r2SCAN+rVV10 gives C10H10O12Zn2 in P21/c an electrons per atom (filled shells, Zn 3d) of 10, a band centre from the valence band top (filled shells, Zn 3d) of -4.03 eV, an electrons per atom (filled shells, H 1s) of 0.4, a band centre from the valence band top (filled shells, H 1s) of -6.89 eV, an electrons per atom (filled shells, C 2p) of 2.4 and a band centre from the valence band top (filled shells, C 2p) of -5.00 eV.
r2SCAN+U+rVV10 gives Fe7Sb10O18Br8 in #2 a gap slope with pressure of -57.4 meV/GPa, a calculated gap slope with log volume of 1.62 eV, a calculated least direct gap slope with log volume of 1.62 eV, a log moment slope with log volume of 0.01 and a hydrostatic bulk modulus of 28.2 GPa.
r2SCAN gives zirconium platinum germanide (Zr6PtGe2) in #189 a states at Fermi level with spin-orbit coupling of 0.87 per eV per atom.
r2SCAN predicts that magnesium chromium sulfide (Mg6CrS8) in #225 has an electrons per atom (filled shells, Cr 3d) of 4.7, a band centre from the Fermi level (filled shells, Cr 3d) of -1.47 eV, an electrons per atom (filled shells, S 3p) of 5.2 and a band centre from the Fermi level (filled shells, S 3p) of -2.07 eV.
r2SCAN gives CoAl2 intermetallic in #70 a plasma frequency of 3.90 eV, a rms Fermi velocity of 3.99 ×10⁵ m/s, a resistivity times mean free path of 14.0 ×10⁻¹⁶ Ω m², a lowest plasma frequency of 3.38 eV, a highest plasma frequency of 4.52 eV and a resistivity times mean free path along best axis of 11.9 ×10⁻¹⁶ Ω m².
r2SCAN gives TiZnSb in P4/nmm an absorption of a small sphere in water (400 to 700 nm) of 9.2 μm²/μm³ and an absorption of a small sphere in water (700 to 1350 nm) of 3.2 μm²/μm³.
r2SCAN+U predicts that cadmium chromium fluoride (CdCrF6) in #148 has a shear modulus of 17.6 GPa, a Young's modulus of 42.4 GPa, a Poisson ratio of 0.20, a density of 4.34 g/cm³, a hydrostatic bulk modulus of 21.4 GPa and a universal anisotropy index of 5.1.
r2SCAN+rVV10 gives C12H22CaO14 in #5 a hole density of states mass of 9.6 m_e, an effective density of valence states at 300 K of 7.4e+20 per cm³ and a distance to the next valence band of 0.02 eV.
r2SCAN gives FeCoSn4 intermetallic in #97 a formation energy of 0.1 eV/atom.
r2SCAN gives Zr2Zn2Sn intermetallic in #65 a volume of 19 Å³/atom.
r2SCAN predicts that europium platinum antimonide (EuPtSb) in #62 has a mean Bader charge (Eu) of 1.38 e, a mean Bader charge (Pt) of -1.23 e and a mean Bader charge (Sb) of -0.15 e.
HSE06 gives Y2MgSnO6 in R3 a calculated least direct gap of 5.55 eV, a calculated band gap with spin-orbit coupling of 5.43 eV and a calculated least direct gap with spin-orbit coupling of 5.55 eV.
r2SCAN+rVV10 predicts that C9H9F3N4O4 in P-1 has an electron mass (at 4° from a) of 2.8 m_e and an electron mass (at 4° from the normal to the ac plane) of 46 m_e.
r2SCAN predicts that YFe6Sn6 in Immm has a sizes of spin moments (with spin-orbit coupling, Fe) of 2.72 μB.
r2SCAN+U+rVV10 predicts that thallium copper manganese bromide (TlCuMnBr6) in #149 has a nearest neighbours (Cu–Br) of 2.57 Å, a nearest neighbours (Mn–Br) of 2.67 Å and a nearest neighbours (Tl–Br) of 2.90 Å.
HSE06 gives cesium holmium manganese chloride (CsHoMnCl6) in #149 (remark: 4f levels left out) a calculated band gap of 5.5 eV.